Simulation summary

With PBE+D3(BJ), we obtain for AuHO (space group Aem2) (-2.4% biaxial strain in the (100) plane, other dimensions held) a strain energy of 4.851 meV/atom and an average of the two in-plane principal stresses (tension taken as positive) of -2.267 GPa.
With vdW-DF-cx, we obtain for wurtzite InN (space group P63mc) (+1.5% uniaxial strain along [0001]) a strain energy of 1.794 meV/atom and a longitudinal stress in uniaxial tension (+) or compression (−) of 2.429 GPa.
With MACE-MPA-0 (machine-learned potential), we obtain for HfO6RuSr2 (space group P4/mcc) (+2.4% biaxial strain in the (001) plane, other dimensions held) a strain energy of 15.62 meV/atom and an average of the two in-plane principal stresses (tension taken as positive) of 7.438 GPa.
With PET-MAD-S 1.6+D3(BJ) (machine-learned potential), we obtain for GaIn3Se3Te (space group Pm) (-2.25% biaxial strain in the (001) plane) a strain energy of 8.009 meV/atom and an average of the two in-plane principal stresses (tension taken as positive) of -2.021 GPa.
With r2SCAN+rVV10, we obtain for 2H-CuInO2 (space group P63/mmc) (-2.4% biaxial strain in the (0001) plane) a strain energy of 10.45 meV/atom and an average of the two in-plane principal stresses (tension taken as positive) of -5.322 GPa.
With EAM (force field), we obtain for hcp Au (-1.6% biaxial strain in the (11-20) plane) a strain energy of 3.316 meV/atom and an average of the two in-plane principal stresses (tension taken as positive) of -1.775 GPa.
Calculations on BaOSZn (space group Cmcm) (-2% uniaxial strain along [100]) with LDA yield a strain energy of 2.697 meV/atom and a longitudinal stress in uniaxial tension (+) or compression (−) of -2.349 GPa.
With r²SCAN, we obtain for AlTaO4 (space group Cmc21) (+1.5% biaxial strain in the (001) plane) a strain energy of 5.359 meV/atom and an average of the two in-plane principal stresses (tension taken as positive) of 4.822 GPa.
With Stillinger-Weber (force field), we obtain for CdHg2S3 (space group Cm) (-1% biaxial strain in the (100) plane) a strain energy of 1.945 meV/atom and an average of the two in-plane principal stresses (tension taken as positive) of -1.260 GPa.
With PBE+D3(BJ), we obtain for As2STe2 (space group C2/m) (+1.2% biaxial strain in the (100) plane) a strain energy of 1.896 meV/atom and an average of the two in-plane principal stresses (tension taken as positive) of 1.101 GPa.
With PET-OMat-S (machine-learned potential), we obtain for LuO3Y (space group P3m1) (-1% uniaxial strain along [11-20]) a strain energy of 0.169 meV/atom and a longitudinal stress in uniaxial tension (+) or compression (−) of -0.363 GPa.
With PET-OMat-S (machine-learned potential), we obtain for MnSn2 (space group I4/mcm) (-1% uniaxial strain along [100]) a strain energy of 0.866 meV/atom and a longitudinal stress in uniaxial tension (+) or compression (−) of -1.501 GPa.